Relaxed structures from a DFT study of Pd on Ge's site at the Lomer edge dislocation in Ge (Fd-3m)

They can include metastable forms and reference structures, such as a clean host or a free molecule. Learned potentials proposed many of the starting structures, and made any amorphous part.

The defect in the dipole's cell (Ge559Pd), relaxed in r2SCAN:
560
Lattice="19.962 -20.1924 -2.0262 19.9653 20.1924 1.9898 0 0 16.0607" pbc="T T T"
Ge 20.035 -18.034 -0.018
Ge 18.152 -16.551 -0.018
Ge 22.143 -16.591 -0.021
Ge 20.483 -12.271 -0.019
Ge 24.497 -12.272 -0.023
Ge 16.58 -12.209 -0.015
Ge 12.647 -12.089 -0.012
Ge 26.567 -10.85 -0.025
Ge 14.653 -10.766 -0.013
Ge 18.555 -10.791 -0.017
Ge 22.495 -10.821 -0.022
Ge 8.646 -6.769 -0.008
Ge 12.637 -6.774 -0.012
Ge 16.518 -6.607 -0.014
Ge 20.394 -6.49 -0.022
Ge 24.431 -6.454 -0.024
Ge 28.565 -6.315 -0.027
Ge 32.668 -6.32 -0.032
Ge 10.643 -5.472 -0.01
Ge 6.782 -5.261 -0.007
Ge 14.504 -5.267 -0.012
Ge 18.355 -5.056 -0.016
Ge 22.338 -5.037 -0.021
Ge 26.408 -4.963 -0.023
Ge 34.818 -4.958 -0.032
Ge 30.624 -4.793 -0.031
Ge 9.401 -1.308 -0.009
Ge 11.895 -1.308 -0.01
Ge 5.635 -0.82 -0.003
Ge 15.663 -0.817 -0.013
Ge 1.601 -0.744 -0.002
Ge 19.712 -0.727 -0.005
Ge 23.767 -0.654 0.018
Ge 37.488 -0.691 -0.035
Ge 27.893 -0.632 -0.039
Ge 33.38 -0.556 -0.03
Ge 25.745 0.765 0.095
Ge 19.678 -19.443 1.99
Ge 22.327 -15.157 1.987
Ge 18.344 -15.133 1.99
Ge 20.385 -13.699 1.988
Ge 24.419 -13.739 1.984
Ge 16.507 -13.581 1.992
Ge 10.635 -9.431 1.998
Ge 14.657 -9.425 1.994
Ge 18.557 -9.396 1.991
Ge 22.498 -9.368 1.986
Ge 26.571 -9.346 1.983
Ge 30.611 -9.341 1.98
Ge 8.627 -8.1 1.999
Ge 12.65 -8.107 1.996
Ge 16.583 -7.979 1.993
Ge 20.488 -7.917 1.989
Ge 24.502 -7.921 1.984
Ge 28.586 -7.832 1.982
Ge 10.645 -4.172 1.998
Ge 6.871 -3.9 2
Ge 14.421 -3.904 1.996
Ge 18.176 -3.637 1.99
Ge 22.155 -3.609 1.985
Ge 26.287 -3.5 1.983
Ge 34.952 -3.496 1.977
Ge 30.632 -3.271 1.981
Ge 8.874 -2.595 1.999
Ge 12.419 -2.599 1.997
Ge 5.192 -2.216 2.004
Ge 16.1 -2.22 1.992
Ge 20.056 -2.155 1.989
Ge 24.071 -2.132 1.988
Ge 37.146 -2.11 1.973
Ge 28.293 -2.012 1.985
Ge 32.979 -1.977 1.977
Ge 8.274 1.972 2.002
Ge 13.025 1.973 1.995
Ge 4.099 2.114 2.006
Ge 17.213 2.123 1.992
Pd 24.993 2.13 1.969
Ge 21.31 2.228 1.99
Ge 36.038 2.222 1.975
Ge 28.764 2.568 1.978
Ge 32.342 2.612 1.979
Ge 10.647 3.239 1.998
Ge 6.299 3.495 2.001
Ge 14.999 3.497 1.995
Ge 19.136 3.612 1.991
Ge 23.178 3.771 1.991
Ge 26.684 3.795 1.975
Ge 34.355 3.907 1.977
Ge 30.541 4.165 1.979
Ge 8.619 7.825 1.999
Ge 12.671 7.825 1.997
Ge 16.751 7.924 1.993
Ge 20.748 7.945 1.988
Ge 24.658 7.985 1.984
Ge 28.58 8.102 1.982
Ge 10.646 9.331 1.998
Ge 14.683 9.343 1.995
Ge 18.743 9.388 1.992
Ge 22.688 9.408 1.985
Ge 26.581 9.432 1.983
Ge 30.598 9.424 1.98
Ge 24.736 13.588 1.984
Ge 16.829 13.742 1.994
Ge 20.86 13.705 1.989
Ge 22.898 15.139 1.987
Ge 18.918 15.162 1.991
Ge 25.723 0.768 3.862
Ge 20.041 -18.034 3.997
Ge 18.162 -16.55 3.997
Ge 22.147 -16.59 3.994
Ge 20.483 -12.271 3.996
Ge 24.497 -12.272 3.992
Ge 16.58 -12.21 4
Ge 12.646 -12.092 4
Ge 14.651 -10.768 4
Ge 18.554 -10.791 3.999
Ge 22.494 -10.821 3.993
Ge 26.567 -10.85 3.99
Ge 8.646 -6.771 4.008
Ge 12.638 -6.775 4.003
Ge 16.517 -6.607 4.001
Ge 20.393 -6.491 3.998
Ge 24.43 -6.454 3.992
Ge 28.565 -6.316 3.991
Ge 32.668 -6.32 3.989
Ge 10.643 -5.473 4.005
Ge 6.783 -5.261 4.008
Ge 14.504 -5.267 4.003
Ge 18.355 -5.056 3.998
Ge 22.337 -5.037 3.995
Ge 26.408 -4.964 3.99
Ge 34.818 -4.957 3.986
Ge 30.623 -4.793 3.992
Ge 9.401 -1.308 4.006
Ge 11.895 -1.308 4.004
Ge 5.636 -0.819 4.011
Ge 15.661 -0.818 3.997
Ge 1.602 -0.743 4.013
Ge 19.708 -0.73 3.985
Ge 23.758 -0.661 3.961
Ge 37.487 -0.69 3.98
Ge 27.879 -0.625 4.005
Ge 33.379 -0.555 3.983
Ge 7.864 0.556 4.009
Ge 13.43 0.556 4.002
Ge 3.758 0.696 4.013
Ge 17.541 0.697 3.995
Ge 21.594 0.769 3.975
Ge 35.607 0.822 3.982
Ge 29.356 1.287 3.983
Ge 31.845 1.312 3.985
Ge 10.644 4.775 4.006
Ge 6.432 4.958 4.009
Ge 14.855 4.959 4.002
Ge 18.914 5.046 3.995
Ge 22.836 5.12 3.993
Ge 26.688 5.23 3.968
Ge 34.459 5.268 3.983
Ge 30.584 5.47 3.983
Ge 8.591 6.306 4.007
Ge 12.695 6.306 4.004
Ge 16.823 6.457 4.001
Ge 20.82 6.543 4.012
Ge 24.707 6.623 4.001
Ge 28.571 6.743 3.968
Ge 32.587 6.767 3.982
Ge 14.687 10.845 4.004
Ge 18.75 10.833 4.002
Ge 22.691 10.801 3.993
Ge 26.588 10.772 3.99
Ge 24.664 12.219 3.992
Ge 16.75 12.278 4.003
Ge 20.762 12.279 3.997
Ge 12.675 12.358 4.005
Ge 19.101 16.596 3.999
Ge 23.084 16.556 3.996
Ge 21.205 18.04 3.996
Ge 25.161 2.192 5.901
Ge 19.68 -19.442 6.005
Ge 22.329 -15.156 6.003
Ge 18.348 -15.132 6.006
Ge 20.388 -13.698 6.004
Ge 24.421 -13.738 6
Ge 16.512 -13.58 6.009
Ge 10.632 -9.44 6.008
Ge 14.656 -9.427 6.008
Ge 18.556 -9.397 6.008
Ge 22.497 -9.369 6.001
Ge 26.57 -9.346 5.999
Ge 30.611 -9.341 5.996
Ge 8.63 -8.101 6.016
Ge 12.647 -8.112 6.008
Ge 16.582 -7.98 6.008
Ge 20.486 -7.917 6.005
Ge 24.5 -7.921 5.999
Ge 28.586 -7.833 5.998
Ge 10.647 -4.171 6.012
Ge 6.872 -3.9 6.015
Ge 14.421 -3.905 6.011
Ge 18.179 -3.632 6.001
Ge 22.167 -3.581 5.986
Ge 26.287 -3.5 5.998
Ge 34.951 -3.492 5.991
Ge 30.632 -3.263 6.005
Ge 8.876 -2.596 6.013
Ge 12.42 -2.597 6.012
Ge 5.194 -2.216 6.019
Ge 16.1 -2.217 6.006
Ge 20.058 -2.141 5.996
Ge 24.099 -2.097 5.99
Ge 37.147 -2.108 5.987
Ge 28.281 -2.007 6.015
Ge 32.98 -1.972 5.993
Ge 8.274 1.973 6.017
Ge 13.02 1.971 6.009
Ge 4.102 2.114 6.021
Ge 17.193 2.114 6.003
Ge 21.217 2.161 5.992
Ge 36.053 2.221 5.989
Ge 28.825 2.59 5.985
Ge 32.373 2.601 5.991
Ge 10.645 3.239 6.013
Ge 6.3 3.496 6.017
Ge 14.991 3.495 6.009
Ge 19.107 3.605 6
Ge 23.09 3.649 5.961
Ge 26.818 3.893 5.99
Ge 34.375 3.906 5.991
Ge 30.594 4.168 5.991
Ge 8.619 7.825 6.015
Ge 12.672 7.824 6.013
Ge 16.753 7.922 6.01
Ge 20.748 7.948 6.018
Ge 24.664 7.996 6.004
Ge 28.572 8.083 5.985
Ge 10.646 9.331 6.014
Ge 14.683 9.343 6.012
Ge 18.741 9.389 6.017
Ge 22.687 9.41 6.004
Ge 26.588 9.435 6
Ge 30.59 9.411 5.986
Ge 24.736 13.589 6
Ge 16.829 13.743 6.011
Ge 20.86 13.706 6.005
Ge 22.899 15.139 6.003
Ge 18.919 15.163 6.007
Ge 20.043 -18.034 8.013
Ge 22.149 -16.59 8.01
Ge 18.164 -16.55 8.013
Ge 20.484 -12.27 8.013
Ge 24.497 -12.272 8.008
Ge 16.582 -12.209 8.017
Ge 12.651 -12.091 8.019
Ge 26.568 -10.85 8.006
Ge 14.655 -10.766 8.018
Ge 18.556 -10.789 8.017
Ge 22.495 -10.82 8.009
Ge 8.65 -6.769 8.022
Ge 12.636 -6.781 8.018
Ge 16.519 -6.606 8.015
Ge 20.398 -6.479 8.006
Ge 24.428 -6.452 8.006
Ge 28.564 -6.314 8.005
Ge 32.668 -6.319 8.006
Ge 10.646 -5.471 8.02
Ge 6.785 -5.261 8.022
Ge 14.503 -5.27 8.018
Ge 18.356 -5.05 8.011
Ge 22.346 -5.018 8.003
Ge 26.404 -4.963 8.007
Ge 34.816 -4.953 7.999
Ge 30.621 -4.791 8.008
Ge 9.401 -1.308 8.021
Ge 11.894 -1.309 8.02
Ge 5.636 -0.819 8.027
Ge 15.658 -0.82 8.014
Ge 1.603 -0.743 8.028
Ge 19.694 -0.741 8.01
Ge 23.732 -0.689 8
Ge 37.489 -0.689 7.995
Ge 27.841 -0.567 7.999
Ge 33.384 -0.553 7.999
Ge 7.865 0.557 8.024
Ge 13.428 0.556 8.017
Ge 3.759 0.696 8.028
Ge 17.534 0.697 8.011
Ge 21.576 0.757 8.004
Ge 25.612 0.817 7.975
Ge 35.612 0.824 7.997
Ge 29.359 1.312 7.998
Ge 31.85 1.314 8
Ge 10.646 4.774 8.021
Ge 6.433 4.958 8.024
Ge 14.86 4.956 8.017
Ge 18.924 5.034 8.01
Ge 22.907 5.05 7.993
Ge 26.735 5.259 8.001
Ge 34.465 5.268 7.999
Ge 30.602 5.471 7.999
Ge 8.593 6.306 8.023
Ge 12.699 6.305 8.02
Ge 16.832 6.452 8.016
Ge 20.863 6.492 8.006
Ge 24.731 6.613 8.004
Ge 28.601 6.764 8.001
Ge 32.598 6.772 7.999
Ge 14.688 10.845 8.021
Ge 18.751 10.834 8.022
Ge 22.694 10.802 8.01
Ge 26.592 10.771 8.009
Ge 24.667 12.218 8.008
Ge 16.749 12.28 8.021
Ge 20.763 12.28 8.013
Ge 12.676 12.358 8.023
Ge 19.101 16.598 8.013
Ge 23.085 16.557 8.01
Ge 21.206 18.041 8.011
Ge 19.681 -19.443 10.02
Ge 22.33 -15.157 10.018
Ge 18.349 -15.132 10.021
Ge 20.388 -13.699 10.019
Ge 24.421 -13.739 10.015
Ge 16.511 -13.581 10.024
Ge 10.633 -9.439 10.033
Ge 14.658 -9.426 10.026
Ge 18.56 -9.389 10.022
Ge 22.496 -9.366 10.017
Ge 26.57 -9.345 10.013
Ge 30.612 -9.341 10.01
Ge 8.631 -8.1 10.029
Ge 12.648 -8.11 10.03
Ge 16.584 -7.975 10.026
Ge 20.493 -7.905 10.02
Ge 24.5 -7.919 10.015
Ge 28.585 -7.833 10.012
Ge 10.647 -4.171 10.029
Ge 6.873 -3.9 10.03
Ge 14.42 -3.905 10.025
Ge 18.176 -3.635 10.021
Ge 22.161 -3.589 10.016
Ge 26.276 -3.498 10.013
Ge 34.95 -3.492 10.007
Ge 30.617 -3.248 10.01
Ge 8.875 -2.596 10.028
Ge 12.419 -2.598 10.028
Ge 5.193 -2.216 10.034
Ge 16.099 -2.218 10.022
Ge 20.053 -2.147 10.02
Ge 24.085 -2.106 10.017
Ge 37.146 -2.107 10.003
Ge 28.245 -1.974 10.012
Ge 32.978 -1.97 10.007
Ge 8.275 1.972 10.032
Ge 13.02 1.971 10.025
Ge 4.103 2.114 10.036
Ge 17.192 2.113 10.021
Ge 21.213 2.158 10.018
Ge 25.158 2.217 10.012
Ge 36.056 2.222 10.005
Ge 28.831 2.596 10.01
Ge 32.377 2.6 10.009
Ge 10.646 3.239 10.028
Ge 6.301 3.496 10.032
Ge 14.991 3.495 10.025
Ge 19.106 3.603 10.021
Ge 23.088 3.645 10.017
Ge 26.829 3.901 10.013
Ge 34.378 3.906 10.007
Ge 30.602 4.172 10.009
Ge 8.62 7.825 10.03
Ge 12.675 7.823 10.028
Ge 16.758 7.917 10.024
Ge 20.771 7.915 10.018
Ge 24.663 7.981 10.015
Ge 28.588 8.096 10.012
Ge 10.648 9.33 10.029
Ge 14.688 9.339 10.026
Ge 18.757 9.37 10.022
Ge 22.693 9.403 10.016
Ge 26.589 9.426 10.014
Ge 30.601 9.422 10.011
Ge 24.738 13.59 10.014
Ge 16.827 13.749 10.024
Ge 20.861 13.709 10.019
Ge 22.9 15.14 10.017
Ge 18.919 15.165 10.02
Ge 20.042 -18.035 12.028
Ge 18.163 -16.55 12.028
Ge 22.147 -16.591 12.025
Ge 20.482 -12.271 12.027
Ge 24.496 -12.272 12.022
Ge 16.58 -12.209 12.03
Ge 12.646 -12.093 12.036
Ge 26.567 -10.851 12.02
Ge 14.651 -10.767 12.034
Ge 18.555 -10.79 12.028
Ge 22.494 -10.821 12.024
Ge 8.647 -6.771 12.038
Ge 12.639 -6.773 12.034
Ge 16.52 -6.603 12.034
Ge 20.4 -6.477 12.031
Ge 24.429 -6.451 12.023
Ge 28.565 -6.314 12.018
Ge 32.67 -6.321 12.011
Ge 10.643 -5.473 12.036
Ge 6.783 -5.261 12.037
Ge 14.505 -5.265 12.035
Ge 18.358 -5.048 12.033
Ge 22.347 -5.016 12.032
Ge 26.405 -4.962 12.02
Ge 34.819 -4.957 12.012
Ge 30.623 -4.792 12.011
Ge 9.401 -1.308 12.036
Ge 11.894 -1.309 12.036
Ge 5.637 -0.819 12.042
Ge 15.658 -0.82 12.03
Ge 1.604 -0.744 12.044
Ge 19.695 -0.741 12.031
Ge 23.733 -0.686 12.032
Ge 37.491 -0.69 12.011
Ge 27.843 -0.567 12.025
Ge 33.386 -0.553 12.014
Ge 7.865 0.556 12.04
Ge 13.428 0.556 12.033
Ge 3.759 0.696 12.043
Ge 17.534 0.697 12.031
Ge 21.576 0.758 12.033
Ge 35.613 0.824 12.012
Ge 29.361 1.311 12.02
Ge 31.852 1.313 12.018
Ge 10.647 4.774 12.037
Ge 6.434 4.958 12.04
Ge 14.86 4.956 12.034
Ge 18.924 5.034 12.031
Ge 22.908 5.05 12.039
Ge 26.737 5.26 12.022
Ge 34.465 5.267 12.016
Ge 30.602 5.47 12.02
Ge 8.593 6.305 12.037
Ge 12.699 6.304 12.035
Ge 16.832 6.452 12.032
Ge 20.865 6.492 12.031
Ge 24.733 6.613 12.026
Ge 28.603 6.765 12.023
Ge 32.598 6.771 12.017
Ge 14.69 10.842 12.032
Ge 18.752 10.833 12.022
Ge 22.694 10.802 12.021
Ge 26.593 10.771 12.018
Ge 24.667 12.218 12.02
Ge 16.75 12.279 12.026
Ge 20.764 12.28 12.024
Ge 12.679 12.354 12.034
Ge 19.101 16.597 12.029
Ge 23.085 16.557 12.025
Ge 21.206 18.041 12.025
Ge 25.615 0.817 12.051
Ge 19.678 -19.443 14.036
Ge 22.327 -15.157 14.033
Ge 18.344 -15.133 14.037
Ge 20.385 -13.7 14.034
Ge 24.419 -13.739 14.03
Ge 16.507 -13.58 14.039
Ge 10.635 -9.431 14.044
Ge 14.656 -9.425 14.04
Ge 18.556 -9.396 14.035
Ge 22.497 -9.368 14.031
Ge 26.57 -9.347 14.027
Ge 30.611 -9.341 14.024
Ge 8.627 -8.1 14.046
Ge 12.65 -8.106 14.041
Ge 16.582 -7.979 14.039
Ge 20.487 -7.917 14.033
Ge 24.501 -7.921 14.03
Ge 28.586 -7.833 14.026
Ge 10.647 -4.171 14.044
Ge 6.872 -3.9 14.045
Ge 14.423 -3.902 14.043
Ge 18.182 -3.629 14.041
Ge 22.171 -3.577 14.049
Ge 26.29 -3.5 14.029
Ge 34.954 -3.496 14.022
Ge 30.637 -3.265 14.015
Ge 8.875 -2.596 14.044
Ge 12.42 -2.598 14.043
Ge 5.193 -2.216 14.049
Ge 16.102 -2.216 14.04
Ge 20.06 -2.139 14.046
Ge 24.103 -2.092 14.045
Ge 37.148 -2.109 14.018
Ge 28.285 -2.008 14.008
Ge 32.983 -1.974 14.021
Ge 8.274 1.972 14.047
Ge 13.021 1.971 14.041
Ge 17.194 2.114 14.04
Ge 21.219 2.163 14.044
Ge 36.055 2.221 14.021
Ge 28.827 2.589 14.034
Ge 32.376 2.601 14.027
Ge 10.646 3.238 14.044
Ge 6.3 3.495 14.047
Ge 14.992 3.495 14.042
Ge 19.108 3.606 14.043
Ge 26.824 3.897 14.034
Ge 34.377 3.906 14.024
Ge 30.596 4.167 14.028
Ge 8.619 7.824 14.045
Ge 12.672 7.824 14.042
Ge 16.754 7.921 14.037
Ge 20.748 7.947 14.018
Ge 24.664 7.995 14.025
Ge 28.573 8.085 14.038
Ge 10.646 9.33 14.043
Ge 14.685 9.34 14.04
Ge 18.742 9.388 14.027
Ge 22.688 9.41 14.028
Ge 26.588 9.435 14.027
Ge 30.592 9.413 14.034
Ge 24.737 13.589 14.028
Ge 16.83 13.742 14.037
Ge 20.861 13.706 14.033
Ge 22.899 15.139 14.032
Ge 18.919 15.163 14.035
Ge 4.102 2.113 14.051
Ge 25.168 2.196 14.121
Ge 23.094 3.65 14.073
Ge 13.431 0.556 16.049
Ge 17.543 0.698 16.049
Ge 35.608 0.822 16.027
Ge 29.361 1.287 16.036
Ge 31.848 1.313 16.034
Ge 14.855 4.959 16.048
Ge 18.915 5.047 16.046
Ge 22.839 5.117 16.044
Ge 34.459 5.268 16.031
Ge 30.586 5.468 16.035
Ge 12.695 6.305 16.05
Ge 16.823 6.456 16.046
Ge 20.823 6.542 16.026
Ge 24.71 6.622 16.028
Ge 32.588 6.768 16.035
Ge 14.687 10.844 16.046
Ge 18.75 10.832 16.041
Ge 22.691 10.801 16.038
Ge 26.588 10.772 16.037
Ge 24.664 12.219 16.036
Ge 16.75 12.278 16.045
Ge 20.762 12.279 16.04
Ge 12.676 12.358 16.048
Ge 19.102 16.595 16.044
Ge 23.085 16.555 16.041
Ge 21.206 18.04 16.041
Ge 7.864 0.556 16.055
Ge 3.757 0.695 16.059
Ge 21.598 0.773 16.064
Ge 10.644 4.775 16.051
Ge 6.432 4.958 16.055
Ge 26.695 5.236 16.052
Ge 8.591 6.306 16.053
Ge 28.577 6.748 16.055
